hexagonal Mg2Ni, r2SCAN lattice parameters and atomic positions by r2SCAN → ⟨v_F⟩ 5.07 ×10⁵ m/s
Ga1 Y1 Zn1 in P6_3/mmc, #194, r2SCAN lattice parameters and atomic positions by r²SCAN with spin–orbit coupling → ⟨v_F⟩ 6.13 ×10⁵ m/s
Ga1 Sn1 Sr1 in P6_3/mmc, #194, r2SCAN lattice parameters and atomic positions by LAK → ⟨v_F⟩ 5.28 ×10⁵ m/s
Au7 Rb3 in Cmmm, #65, r2SCAN cell and atomic positions, with b > c > a by r²SCAN with spin–orbit coupling → ⟨v_F⟩ 7.51 ×10⁵ m/s
YNi2P2 in I4/mmm, r2SCAN structure by r2SCAN → ⟨v_F⟩ 5.72 ×10⁵ m/s
hexagonal PdTe, r2SCAN lattice parameters and atomic positions by HSE06 → ⟨v_F⟩ 8.29 ×10⁵ m/s
Ga1 Hf5 Sn3 in P6_3/mcm, #193, r2SCAN lattice parameters and atomic positions by r²SCAN with spin–orbit coupling → ⟨v_F⟩ 3.80 ×10⁵ m/s
Si1 Zr2 in I4/mcm, #140, r2SCAN lattice parameters and atomic positions by r2SCAN → ⟨v_F⟩ 4.98 ×10⁵ m/s
Ga1 Ni2 Sc1 in Fm-3m, #225, r2SCAN lattice parameters and atomic positions by PBEsol → ⟨v_F⟩ 5.01 ×10⁵ m/s
Ge2 La1 Pd2 in I4/mmm, #139, r2SCAN lattice parameters and atomic positions by r2SCAN → ⟨v_F⟩ 6.71 ×10⁵ m/s
Rh5 Ti3 in Pbam, #55, r2SCAN-relaxed structure, c < a < b by LAK → ⟨v_F⟩ 3.61 ×10⁵ m/s
As1 Lu1 Pt1 in P6_3/mmc, #194, r2SCAN lattice parameters and atomic positions by r2SCAN → ⟨v_F⟩ 6.85 ×10⁵ m/s
δ-YH2, r2SCAN lattice parameters and atomic positions by r²SCAN with spin–orbit coupling → ⟨v_F⟩ 6.93 ×10⁵ m/s
Ge1 Ru1 Ti1 in Ima2, #46, r2SCAN-relaxed structure, c < a < b by r2SCAN → ⟨v_F⟩ 2.54 ×10⁵ m/s
Al1 Au1 Y1 in Pnma, #62, at the r2SCAN equilibrium geometry, lattice constants ordered b < a < c by HSE06 → ⟨v_F⟩ 5.66 ×10⁵ m/s
hexagonal MgB2, r2SCAN lattice parameters and atomic positions by HSE06 → ⟨v_F⟩ 10.3 ×10⁵ m/s
HfMoP in P-62m, r2SCAN structure by PBEsol → ⟨v_F⟩ 3.38 ×10⁵ m/s
Nb6 Zn7 in R-3m, #166, r2SCAN lattice parameters and atomic positions by PBEsol → ⟨v_F⟩ 2.89 ×10⁵ m/s
Hf1 Rh1 in Pm-3m, #221, r2SCAN lattice parameters and atomic positions by PBEsol (remark: the lattice has imaginary phonons at 295 K in one or more functionals) → ⟨v_F⟩ 6.09 ×10⁵ m/s
CaGe in Cmcm, r2SCAN structure, axes c < a < b by r²SCAN with spin–orbit coupling → ⟨v_F⟩ 5.37 ×10⁵ m/s
cubic perovskite SrNbO3, r2SCAN lattice parameters and atomic positions by r2SCAN → ⟨v_F⟩ 6.99 ×10⁵ m/s
O1 Ti3 in P312, #149, r2SCAN lattice parameters and atomic positions by PBEsol → ⟨v_F⟩ 1.70 ×10⁵ m/s
ScRuGe in P-62m, r2SCAN structure by PBEsol → ⟨v_F⟩ 4.28 ×10⁵ m/s
Ir3 Si5 Y2 in Ibam, #72, r2SCAN-relaxed structure, c < a < b by LAK → ⟨v_F⟩ 3.88 ×10⁵ m/s
Cd1 Co1 La4 in F-43m, #216, r2SCAN lattice parameters and atomic positions by r²SCAN with spin–orbit coupling → ⟨v_F⟩ 1.72 ×10⁵ m/s
Ag1 Sn1 Y1 in P6_3mc, #186, r2SCAN lattice parameters and atomic positions by r2SCAN → ⟨v_F⟩ 5.54 ×10⁵ m/s
tetragonal HfH2, r2SCAN lattice parameters and atomic positions by LAK → ⟨v_F⟩ 6.51 ×10⁵ m/s
Rh3 Se8 in R-3, #148, r2SCAN lattice parameters and atomic positions by HSE06 → ⟨v_F⟩ 4.91 ×10⁵ m/s
B20 PdGa, r2SCAN lattice parameters and atomic positions by r2SCAN → ⟨v_F⟩ 7.23 ×10⁵ m/s
L10 PtZn in P4/mmm, #123, r2SCAN lattice parameters and atomic positions by r²SCAN with spin–orbit coupling → ⟨v_F⟩ 11.9 ×10⁵ m/s
Ba1 Sb3 in C2/m, #12, r2SCAN-relaxed structure, c < b < a by LAK (remark: without dispersion, so weakly bound layers or chains may lie too far apart; its Fermi surface is small, so slight doping could change this greatly) → ⟨v_F⟩ 5.16 ×10⁵ m/s
As2 Ni4 Y1 in P4_2/mnm, #136, r2SCAN lattice parameters and atomic positions by r²SCAN with spin–orbit coupling → ⟨v_F⟩ 2.74 ×10⁵ m/s